[ωB97X-D3(BJ)] gaseous Hf(NHtBu)(OMe)3, name: (tert-butylamido)trimethoxohafnium: zero-point energy = 7.139 eV
[DD-r2SCAN] rutile SnO2 (P42/mnm, no. 136), aluminum-for-tin substitution, net spin 2 μB at charge +1 and 1 μB at charge 0 (remark: such values missed their lab check): effective vibrational quantum ħΩ at charge +1 along the generalized coordinate Q between charge states +1 and 0 = 29 meV, energy released on relaxing charge state 0 from the equilibrium geometry of charge state +1 to its own = 1.34 eV, Huang–Rhys factor in charge state 0, starting from the geometry of charge state +1 = 37, effective vibrational quantum ħΩ at charge 0 along the generalized coordinate Q between charge states +1 and 0 = 32 meV, PL FWHM (0 K, electron capture, initial charge +1) = 0.50 eV
[HSE06 on r2SCAN geometries] interstitially incorporated La in amorphous Y2Si2O7, charge +1, Fermi level at mid-gap, mean over cells' lowest sites (remark: not checked against measurements; a learned potential made the glass): formation energy with μ_La set to the energy of an isolated La atom = -6.47 eV
[r2SCAN on HSE06 geometries] C (Fd-3m), Pt on C's site, charge -1, spin 3/2, about Td symmetry, nucleus: C with 3 C at 1.49 Å and 1 Pt at 1.88 Å, 1.88 Å from the atom with the most spin, mean of 4 alike (remark: in a test radical the isotropic part was over 25% off the all-electron value): A_iso(¹³C) = 15.1 MHz, ¹³C anisotropic hyperfine parameter b (A∥ = a + 2b) = 11.8 MHz
[PBE0-D3(BJ)//ωB97X-D3(BJ)] gas-phase dissociative electron attachment e⁻ + NbF5(NCMe) → NbF4(NCMe)⁻ (rearranged) + F, NCMe: acetonitrile (remark: not checked against measurements): thermodynamic threshold (T = 0 K) = 2.90 eV
[HISS] bixbyite In2O3 (Ia-3, no. 206), indium vacancy defect next to a molybdenum-for-indium substitution, on the In site with 6 O neighbours at a mean 2.19 Å and the In site with 6 O neighbours at a mean 2.19 Å, net spin 0 μB at charge +2 and 1 μB at charge +1, in a metastable form at charge +1 (remark: one charge is never the lowest (negative U); the host also self-traps holes; such values missed their lab check): full width at half maximum of the emission band at 0 K for hole capture at charge +1 = 0.46 eV
[DFT (r2SCAN)] TaN (P-6m2), Ir migration by the vacancy mechanism, on N's site, paired with a vacancy of N (remark: not checked against measurements): solute–vacancy binding energy (positive = attractive) = 1.41 eV
[harmonic transition-state theory on optB88-vdW//rev-vdW-DF2] scission of surface-bound Al(CH3)2 into surface-bound Al(CH3) and CH3 on the Al/Ru termination of RuAl(110) (remark: the same calculation in rev-vdW-DF2 missed its lab check on barriers; no saddle, as the path falls straight to the products): log10(kf/s⁻¹) at 200 °C = 12.2, log10(kf/s⁻¹) at 300 °C = 12.2, log10(kf/s⁻¹) at 400 °C = 12.2, 300 °C reverse rate constant per site at unit coverages, log10(k/s⁻¹) = 10.9
[DFT (r2SCAN)] a-InGaZnO (In:Ga:Zn = 1:1:2), O atom (bonded to 1 In, 1 Ga and 2 Zn; 2.76 Å from the defect) at an O vacancy with one H 2.4 Å away (charge -1; as H on metal; the missing O was bonded to 1 In, 1 Ga and 2 Zn; the metals nearest to the vacant site are Zn at 1.5 Å, Zn at 1.6 Å, In at 2.0 Å, Ga at 3.0 Å and Ga at 3.6 Å) (remark: not checked against measurements; a learned potential made the glass; it may ionize in a larger cell; metals trap two of the electrons, and in HSE06 such forms are almost never as stable as charge +1; includes a lasting rearrangement of the glass; without the cell's charged background, about 0.2 eV higher per unit of positive charge; with the core hole its sign may differ): O 1s binding energy shift in the initial-state approximation, relative to the O mean in the pristine film = 0.18 eV, initial-state O 1s core-level binding energy shift relative to the same atom in the defect-free structure = 0.08 eV
[r2SCAN with HSE06 band edges] Al7BN8 (Cm), Si on N's site, an ordered alloy, on the 2a site with 1 B + 3 Al neighbours at a mean 1.83 Å (remark: an unsure finite-size correction; the host's gap may be too narrow; this method missed its lab check): (5+/4+) charge transition level above the VBM = 1.96 eV, (5+/4+) charge transition level below the CBM = 3.12 eV, (4+/3+) charge transition level above the VBM = 2.22 eV, (4+/3+) charge transition level below the CBM = 2.86 eV, (3+/0) charge transition level above the VBM = 2.55 eV, (3+/0) charge transition level below the CBM = 2.54 eV
[PBEsol on r2SCAN+rVV10 geometries] indium-doped TiO2 anatase with interstitial lithium (1 In in place of Ti and 1 Li_int in 16 formula units), lowest arrangement found, stress-free, space group Pm, the ideal anatase cell's axes a ≤ b (remark: this method missed its lab check; functionals give different space groups): high-frequency dielectric constant along a = 6.60, high-frequency dielectric constant along b = 6.55, electronic (ion-clamped) permittivity along c = 6.03
[RPBE on r2SCAN geometries] NiSi (Pnma, no. 62), cadmium-for-silicon substitution, rich limits set by the pure elements or spontaneous vacancies, ignoring other compounds (remark: not checked against measurements): dissolution energy of Cd from bulk Cd (Ni-rich) = 0.59 eV, dissolution energy of Cd from bulk Cd (Si-rich) = 1.52 eV